Ni7Al (I4/mmm), +1.5% biaxial strain in the (100) plane
functional: BLYP
net moment: 0.31 μB per atom